crystal, space group, case, method, remark, net spin on the atom (in its Voronoi cell) [electrons]
monoclinic HfO2, P21/c, "Si_Hf-W_Hf pair, charge -2, spin 1, about C1 symmetry, nucleus: Si with 3 O at 1.67 to 1.70 Å, part of the defect, 3.66 Å from the atom with the most spin", DD-PBE0 on HSE06 geometries, may be spin-contaminated, -0.593
4H-SiC, P63mc, "Si_i center, 4H polytype, charge +1, spin 1/2, about C1 symmetry, nucleus: Si with 4 C at 1.82 to 2.02 Å and 1 Si at 2.36 Å, with the most spin", PBEsol on HSE06 geometries, this charge is never the stable one; probably depends on the cell's size; sensitive to the k-mesh, 0.060